Simulation summary

Au3CsSbCl (space group P3m1) was studied in HSE06@PBE, where its calculated smallest direct gap equals 1.300 eV.
Within GFN1-xTB (tight binding), AlGa3P4 (space group Cm) (+1.5% biaxial strain parallel to (001)) is found to have a volume of 22.6 Å³ per atom.
Within GGA-PBEsol, VMnAs2Br2 (space group Pm) (remark: doubtful) is found to have a density of states within about 0.2 eV of the Fermi level of 0.425 states/eV per atom and a spin polarisation near the Fermi level of 6.89 %.
Within GGA-PBE, NdNaS2 (space group R-3m) (+1% (0001) biaxial strain, out-of-plane dimension fixed) is found to have a net magnetic moment of 0.75 μB per atom.
CdZnS2 (space group Ima2) was studied in HSE06@PBE, where its calculated band gap equals 2.39 eV.
Re2YSiC (space group Cmcm) was studied in SevenNet-l3i5 (machine-learned potential), where its volume equals 15.8 Å³ per atom.
Within PET-OMat-S (machine-learned potential), Ti3PbSr2O9 (space group P4/mmm) (under 8 GPa) is found to have a volume of 11.8 Å³ per atom.
Within SCAN, KYSn2O6 (space group Fm-3m) is found to have a formation energy of -2.20 eV per atom.